We ran PBEsol ΔSCF on r2SCAN+rVV10 geometries on a C atom (in a molecule with no bond to the surface; bonded to 2 O and C) of intact adsorbed acetic acid on (101)-oriented α-cristobalite SiO$_2$ with surface concentrations of 2.4 × 10¹⁴ OSi(CH3)3/cm² and 2.4 × 10¹⁴ OH/cm² (0.61 nm⁻² coverage) (remark: not checked against measurements; one of several forms of this termination; at best metastable, as a reacted form is lower; less sure, as electrons probably drifted into a level that the hole pulls down) and found that its core-level C 1s binding-energy shift (relative to C bonded to 2 O and C in gaseous AcOH) is -1.10 eV.